Computed values

Formula & Symmetry & Functional & Result \\
\hline
KNaNpCl6 & P-31c & hybrid DFT (HSE06) & calculated least direct gap 3.70 eV \\
C$_{12}$H$_{30}$O$_{24}$Sm$_2$ & P$\bar{1}$ & r2SCAN+rVV10 & bulk over shear modulus 2.36; longitudinal sound speed 3.93 km/s; transverse sound speed 2.05 km/s; mean sound speed 2.29 km/s; Debye temperature 323 K; minimum lattice thermal conductivity 1.0 W/(m K) \\